Calculated properties

We ran r2SCAN+rVV10 on antipolar o-HfO2 (Pbca) with 6.25% Sr cation substitution compensated by 3.12% vacancies on the O sublattice (on a (001) polar-phase template at 0% epitaxial strain, in its own energetically favored orientation, one Hf30Sr2O62 quasirandom configuration) and found that its mean Bader charge of Sr is 1.60 e, its mean Bader charge of Hf is 2.72 e and its mean Bader charge of O is -1.37 e.